Simulation summary

Experimentally, SrSiO3 (hexagonal SrSiO3) has a density of 3.65 g/cm³ (single crystal). SrSiO3 (space group No. 19) was studied in r2SCAN, where its ρ equals 3.83 g/cc, its energy relative to competing phases equals 45 meV atom⁻¹ and its cohesive energy per atom equals 6.22 eV atom⁻¹. Ra2PbSn2S5 (space group P-1) was studied in r2SCAN+rVV10, where its ρ equals 6.06 g/cc, its energy relative to competing phases equals 18 meV atom⁻¹ and its cohesive energy per atom equals 4.16 eV atom⁻¹.